Calculated properties

InNaS2 in R-3m, +1% biaxial strain in the (0001) plane; LDA; strain energy: 1.416 meV atom⁻¹; average in-plane stress (σxx + σyy)/2 (tensile > 0): 1.312 GPa
MgPbSSe in Amm2; LDA; atomic volume: 23.2 A^3/atom